First-principles data

Formula & Space group & Method & Bulk modulus K [GPa] \\
\hline
ScPtZn11 & C2/m & r2SCAN meta-GGA & 107 \\
K4CdP2 & R-3m & r2SCAN+rVV10 & 19 \\
Ca3Zn2As4 & C2/m & r2SCAN meta-GGA & 57 \\
Na5NpO6 & C2/m & r2SCAN meta-GGA & 60 \\
CaGa2I6 & R3 & r2SCAN+rVV10 & 11 \\
henmilite Ca2Cu[B(OH)4]2(OH)4 & P-1 & r2SCAN meta-GGA & 46 \\
CaNi3AgB & P6/mmm & r2SCAN meta-GGA & 126 \\
Ca3Pd8In & R3m & r2SCAN meta-GGA & 110 \\
Ca3Ni2Ge4 & C2/m & r2SCAN meta-GGA & 68 \\
ScPtSn & P-62c & r2SCAN meta-GGA & 130 \\
Y8Si3Te4Se & R-3m & r2SCAN+rVV10 & 69 \\
CoAsTe & P21/c & r2SCAN meta-GGA & 112 \\
Zr3Zn2O & P4132 & r2SCAN meta-GGA & 134 \\
Y2ScN3 & Immm & r2SCAN meta-GGA & 180 \\
Sc2CoPdC & P4/mmm & r2SCAN meta-GGA & 137 \\
Ta2Pt9Ag & P4/mmm & r2SCAN meta-GGA & 251 \\
MgZn2-type SmRu2 & - & r2SCAN meta-GGA & 161 \\
Mg2Pd3Sn & Cmmm & r2SCAN meta-GGA & 115 \\
Mn3Ta2S8 & Pbam & r2SCAN meta-GGA & 29 \\
NiPt3 & P4/mmm & r2SCAN meta-GGA & 254 \\
Zn2NiWO6 & P21/c & r2SCAN+U & 182 \\
Sr2Pt4ZnGe3 & P-4m2 & r2SCAN meta-GGA & 111 \\
fluorite-type PtGa2 & Fm-3m & r2SCAN meta-GGA & 135 \\
CaNiRuGe2 & I-4m2 & r2SCAN meta-GGA & 107 \\